Computed values

## Pb2LaF7 (Cm), element: F, temperature: 800, vacancies: 0
PET-MAD corrected by r2SCAN, by classical dynamics results
remark: the mean slope of a curved Arrhenius plot, from simulated cells that differ widely
Arrhenius activation energy of fluorine diffusivity in the pristine bulk crystal from MD simulations using a DFT-corrected machine-learning potential: 0.37 eV